DFT results

We ran DFT (PBEsol) on Al_2 cluster on the clean RuAl(110) surface (lowest-energy structure lying parallel to the surface) and found that its shortest Al-Al distance within the cluster is 3.07 Å, its shortest distance to a surface Ru atom is 2.37 Å, its net Bader charge on the cluster is 1.99 e, its net Hirshfeld spin moment on the cluster is 0.0 μB and its adhesion energy against the free cluster frozen in this shape (positive if bound) is 7.57 eV.